(0001) surface of β-Si3N4 terminated by NH2 (6.0 nm⁻²) and NH (6.0 nm⁻²), etch step (*N)2(*NH)SnF + HF(g) + H2O(g) → (*N)2SnF2···*NH2 + H2O(g) (HF adding across the Sn-N back bond (to *NH), with H2O as the proton's relay; Sn in place of the reacting Si atom), 1.50 nm² supercell | rev-vdW-DF2//r²SCAN+rVV10 (remark: not checked against measurements) | co-adsorption energy of the two reactant molecules (negative if bound): -1.38 eV
amorphous SiO2 surface bearing 4.1 OH per square nanometre, etch step (*O)3Si(OH) + HF(g) + HF(g) → (*O)2SiF(OH) + *OH + HF(g) (HF breaking the Si-O back bond, with a second HF as the proton's relay), initial d(Si–O) = 1.59, 1.61, 1.64, 1.65 Å at one Si site, 1.45 nm² supercell | HSE06-D3(BJ)//r²SCAN+rVV10 (remark: not checked against measurements; one patch of a glass that a learned potential made; one site of one small amorphous model; the surface is metastable, as it has a lower form) | co-adsorption energy of both molecules before reaction (negative if bound): -1.36 eV